With PBE, we obtain for MgP2O6 (space group C2/c) a theoretical smallest direct gap of 5.552 eV.